Calculations on surface-bound CH3N(CH3)CH2CH2NCH2 on aluminum-terminated NiAl(100) with detailed balance with unit sticking on RPBE//rev-vdW-DF2 (remark: the same calculation in rev-vdW-DF2 missed its lab check on binding energies) yield a log10(kd/s⁻¹) for desorption at 200 °C of 1.8, a log10(kd/s⁻¹) for desorption at 300 °C of 5.0 and a log10(kd/s⁻¹) for desorption at 400 °C of 7.3.
Calculations on 2H-MoSe2 (space group P63/mmc) with Cl replacing 1.56% of the Se atoms (5.0×10²⁰ cm⁻³) (layered bulk, q = 0 dopants in a periodic supercell, cell fixed at the host r2SCAN+rVV10 lattice, dopant site 3m, spin-orbit coupling not included) with r2SCAN on r2SCAN+rVV10 geometries (remark: the same calculation in HSE06 missed its lab check; another form is close in energy, and other methods may prefer it) yield a rigid-band conductivity effective mass of the pure host at the same free-electron density of 0.668 m0 and an unscreened free-carrier plasma energy from rigid filling of the undoped host's conduction bands to the same electron concentration of 1.02 eV.
Calculations on a Zn atom (neighbours O at 2.04, 2.07, 2.09, 2.12 and 2.12 Å; nearest metal Zn at 2.99 Å) in amorphous indium zinc oxide with an atomic In:Zn ratio of 1:3 (pristine structure from quench run 7) with r2SCAN ΔSCF (remark: not checked against measurements; a learned potential made the glass) yield a Zn 2p BE shift vs. mean Zn BE of the defect-free film of -0.03 eV.
With PBE0-D3(BJ) on r2SCAN+rVV10 geometries, we obtain for the reaction Si-N + HBr → Si-Br + H-N of one molecule with one Si-N bond in amorphous-phase Si4O5N2 (for one 1.62 Å Si–N bond chosen for its low-energy transition state, attacked Si coordinated by 4 N, leaving N by 2 Si, Si–N–Si angle 142°) (remark: a learned potential made the glass; the highest of 2 saddles; the attacked bond doesn't fully break) a calculated Eg (Γ point, TS) of 6.00 eV.
Calculations on gaseous ScCl2(NiPr2) (name: dichloro(diisopropylamido)scandium) with G0W0@ωB97X-D3(BJ)//ωB97X-D3(BJ) (remark: not checked against measurements) yield a binding energy of occupied level 7 counted down from the HOMO, degenerate levels counted once of 12.4 eV, a binding energy of occupied level 8 counted down from the HOMO, degenerate levels counted once of 12.8 eV, a binding energy of occupied level 9 counted down from the HOMO, degenerate levels counted once of 13.3 eV, a binding energy of occupied level 10 counted down from the HOMO, degenerate levels counted once of 13.4 eV, a binding energy of occupied level 11 counted down from the HOMO, degenerate levels counted once of 14.5 eV and a binding energy of occupied level 12 counted down from the HOMO, degenerate levels counted once of 15.0 eV.
Calculations on Ir(C2H4)2(acac) adsorbed on Ir(211) precovered with 7.7 NH per nm² (1.82 nm² cell, acac: acetylacetonate) with optB88-vdW//rev-vdW-DF2 (remark: the same calculation in rev-vdW-DF2 missed its lab check on clean surfaces; it may split as it lands; it binds differently on the clean surface) yield a change in adsorption energy relative to the clean surface (positive = weaker binding) of 1.42 eV.
With BEEF-vdW on rev-vdW-DF2 geometries, we obtain for an ordered monolayer of the phosphonic acid C6H7O3P (R-PO(OH)2 → RPO3H* + ½ H2, R = phenyl) on bare WC(0001), ending in W (remark: not checked against measurements; a small difference, which magnifies errors) an energy change per molecule added on taking the packing density from 3.42 to 3.90 per nm² (negative if energy is released) of -3.2 eV and an energy change per molecule added on taking the packing density from 3.90 to 4.55 per nm² (negative if energy is released) of -3.8 eV.
With r2SCAN, we obtain for an O atom (bonded to 1 In, 1 Ga and 1 Zn; 2.93 Å from the defect) at an O vacancy holding one H (charge +1; as H on metal; the missing O was bonded to 1 In, 1 Ga and 2 Zn; nearest metals In at 2.0 Å, Zn at 2.1 Å, Zn at 2.3 Å, Ga at 2.5 Å and In at 3.6 Å) in non-crystalline In–Ga–Zn oxide with [In]:[Ga]:[Zn] = 3:2:1 (remark: not checked against measurements; a learned potential made the glass; includes a lasting rearrangement of the glass; without the cell's charged background, about 0.2 eV higher per unit of positive charge; with the core hole its sign may differ) a ΔEB(O 1s, initial state) with respect to the pristine-film O average of -0.17 eV and an initial-state ΔBE(O 1s) vs. the same atom without the defect of 0.03 eV.
With r2SCAN+rVV10, we obtain for the band of the Hf-O stretch of O bonded to Hf and Zn (mixed with the Zn-O stretch of O bonded to Hf and Zn; Si-O stretch of OH bonded to Si; one mode per cell) at the reacting site after the step Zn-O-H* + HfCl4 → Zn-O-HfCl3* + HCl (earlier: ZnMe2 binds at O-H and loses Me as CH4, then H2O replaces the grafted group's Me with OH, releasing CH4) on α-cristobalite SiO2(101) with 4.9 single silanols per nm² (1.6 nm² cell) (remark: not checked against measurements; the product may have lower forms) a surface-normal component of the infrared intensity per cell of 28 km/mol.
With rev-vdW-DF2, we obtain for inward diffusion of C at the Mo(100) surface (1.3 C atoms/nm², from its most stable site up to 2.15 Å deep to that 2.15 to 4.3 Å deep) (remark: this method missed its lab check) an overall activation energy (no ZPE) of 2.09 eV, a change in the energy barrier on including zero-point energy of -0.04 eV and an attempt frequency at 300 °C of 8.7e+12 s⁻¹.
Calculations on a hydroxyl's O at interstitial H (charge +1) in amorphous indium gallium oxide with an atomic In:Ga ratio of 3:1 with r2SCAN with half a core hole (remark: such values missed their lab check; a learned potential made the glass; some sites aren't minima in HSE06; some sites include a lasting rearrangement of the glass) yield a 1σ(ΔE_centroid) for O K-edge absorption over 33 sites of 0.22 eV, a defect-induced shift of the O K-edge XANES centroid for the same atom (mean of the 9 sites with 2 In + 1 Ga coordination) of 1.35 eV, an average defect-induced shift in the spectral centroid of the O K edge, same atom with and without the defect, for the 17 absorbing sites bonded to 3 In of 1.53 eV and a defect-induced shift of the O K-edge XANES centroid for the same atom (mean of the 3 sites with 1 In + 1 Ga coordination) of 1.27 eV.
Calculations on polar orthorhombic (Pca21) ZrO2 with Ba on 3.12% of the cation sites and Mo on 3.12% of the cation sites (stress-free, one quasi-random Zr30BaMoO64 cell) with PBEsol (remark: not checked against measurements) yield a calculated band-gap energy (counting any defect levels) of 1.74 eV.